First-principles data

- amorphous GaZnO_x (Ga/Zn = 5/1), Ga atom (bonded to 5 O at 1.87 to 1.98 Å), quenched sample no. 7, free of defects: HSE06 on r²SCAN geometries (remark: such values missed their lab check; a learned potential made the glass) ⁷¹Ga quadrupole coupling constant (C_Q) 14.4 MHz
- amorphous InGaO_x (In/Ga = 1/5), Ga atom (bonded to 5 O at 1.88 to 2.05 Å), quenched sample no. 3, free of defects: HSE06 on r²SCAN geometries (remark: such values missed their lab check; a learned potential made the glass; the sign means little, as η is near 1) ⁷¹Ga quadrupole coupling constant (C_Q) 22.9 MHz